C adatom on Ru(0001) precovered with 3.9 CN per nm², A = 1.02 nm² by rev-vdW-DF2 => smallest bond length between C of the adsorbate and Ru of the surface 1.88 Å